Computed values

Cs2IrCl6 (I4/mmm) by r²SCAN+rVV10 => net magnetic moment μ 0.00 μB per atom
Na2PdS2 (Cmc21) by r²SCAN+rVV10 => net magnetic moment μ 0.00 μB per atom
Li2Cr3RuO8 (R3m) by r²SCAN => net magnetic moment μ 0.00 μB per atom
KRhTe2 (P-3m1) by r²SCAN => net magnetic moment μ 0.00 μB per atom